GGA-PBEsol run on ordered InTe0.5S0.5, 2D form (remark: doubtful: the cell and its end members may not have kept one structure) finished: mixing energy relative to isostructural InTe and InS sheets = 11.62 meV atom⁻¹
GGA-PBE run on In3Te2S, 2D form (remark: doubtful: it includes the strain energy of another functional's geometry) finished: mixing energy relative to isostructural InTe and InS sheets = 6.077 meV atom⁻¹